DFT results

Formula	Space group	System	Method	Remark	Result
trigonal Pd₉AgAu₂	P3̄m1, no. 164	-	HSE06	-	theoretical band gap 0.00 eV
monoclinic Li₃TaSe₃S	Cm, no. 8	-	N12	-	volume 23.8 Å³/atom
hexagonal ordered CaCuP₀.₅As₀.₅	P6̄m2, no. 187	uniaxially strained by -1.6% along [11̄00]	r2SCAN	-	volume 18.9 Å³/atom
KHg2InSe4	I222	-	PET-MAD-S 1.6+D3(BJ) (machine-learned potential)	without LO-TO splitting	top optical phonon 242 cm-1
hexagonal Ca₂PtAuP₂	P6̄m2, no. 187	+4.5% biaxial strain parallel to (001), zero out-of-plane strain	HISS+SOC	-	density of states within about 0.2 eV of the Fermi level 0.160 states/eV per atom; energy relative to the unstrained cell 45.08 meV/atom; mean in-plane stress, positive in tension 7.178 GPa
cubic As₄SiS₈	F4̄3m, no. 216	at 0.5 gigapascals	r2SCAN	without LO-TO splitting	top optical phonon 474 cm-1
triclinic Ca₃At₂I₄	P1̄, no. 2	-	r²SCAN-L	-	hole mass (harmonic mean over directions) 0.888 m_e
MgLuNS	P4/mmm	on the lattice of MgScNS	HSE06	-	theoretical smallest direct gap 1.810 eV